First-principles data

Formula & Space group & System & measured & Functional & Result \\
\hline
orthorhombic GeS & Pnma & start: r²SCAN & band gap = 1.6 eV & GW (G₀W₀@r2SCAN) & computed E_gap 1.05 eV \\
TlTaB2O6 & No. 9 & - & - & r²SCAN & computed E_gap 4.23 eV \\
Mn2Fe3Ti3O12 & No. 1 & transition: Curie & - & r2SCAN+U fit to orders & paramagnetic Curie temperature θp by total-energy mapping of magnetic orders -353 K \\
Ta6AlSn & No. 200 & - & - & GGA-PBE & density 14.00 g/cm3; cohesive energy 6.99 eV/atom; density of states at the Fermi level 1.56 per eV per atom \\
monoclinic lithium metatitanate & - & - & density = 3.43 g/cm³ & r²SCAN & density 3.46 g/cm3; energy above the convex hull of competing phases -56 meV atom⁻¹; cohesive energy 5.60 eV/atom \\
AgPtF6 & No. 2 & - & - & r²SCAN & density 6.35 g/cm3; energy above the convex hull of competing phases -75 meV atom⁻¹; cohesive energy 3.20 eV/atom \\
TlCrOF2 & No. 123 & - & - & r²SCAN & largest atomic magnetic moment 2.28 Bohr magnetons; Js 0.00 T; energy by which FM order is favored over the best competing order -107 meV per magnetic atom \\
CsCuP2S6 & C2 & - & - & r2SCAN+rVV10 & heat of formation -0.54 eV/atom \\